Computed values

compound, symmetry, case, functional, remark, result, expt.
(110) ZrRh2Au surface, #123, -, r2SCAN meta-GGA, -, work function 4.3 eV, -
tetragonal BTO, -, Lu(Ti) center, "r2SCAN, against HSE06's band edges", -, acceptor transition level relative to the valence band maximum 0.34 eV; deepest defect level measured from the nearest band edge 0.34 eV, -
U2Pt3Al, #12, -, r2SCAN meta-GGA, -, largest site-resolved magnetic moment 2.14 μ_B; net magnetization 0.00 T; absolute value of the spin polarization at E_F 0.00 %; energy by which FM order is favored over the best competing order -8 meV per magnetic atom, -
monoclinic gallium(III) sulfide, -, -, HSE06 hybrid DFT, -, calculated minimum direct energy gap 3.12 eV; calculated E_g (with SOC) 3.11 eV, "optical gap = 3.44 eV (α, monoclinic), band gap = 3.4 eV"
MnFe4Si3, #38, N(i) center, r2SCAN meta-GGA, -, interstitial nitrogen binding energy 0.21 eV; lattice volume expansion due to a single nitrogen interstitial 1.3 Å^3; Δμ_tot of the cell upon incorporation of a single N atom -1.94 μ_B, -
ZrNbTc2, #225, -, r2SCAN meta-GGA, -, shear modulus μ 92 GPa; Young's modulus 241 GPa, -
LaAl3O6, #15, -, HSE06 hybrid DFT, -, calculated minimum direct energy gap 5.79 eV; calculated E_g (with SOC) 5.72 eV, -
NaGdCu6O8, #200, -, r2SCAN+U, -, magnetization M 0.0 Bohr magnetons per atom, -
(101) AgGe2Te3 surface, #71, -, r2SCAN+rVV10, -, γ_surf 0.5 J/m², -
(111) chalcopyrite copper gallium telluride surface, -, -, r2SCAN+rVV10, may be polar, γ_surf 0.6 J/m², -
MnP-type chromium phosphide, -, -, DFT (PBEsol), -, bulk modulus B 222 GPa, -
Ti3Ta2C4, #12, -, r2SCAN meta-GGA, -, magnetization M 0.0 Bohr magnetons per atom, -